{"compound": "CaZn2SiGe", "space_group": "Cmcm", "method": "r²SCAN+SOC", "remark": "doubtful: the cell and its end members may not have kept one structure", "CaZn₂Si₂–CaZn₂Ge₂ mixing energy (I4/mmm endmembers as reference) [meV per atom]": 1.377}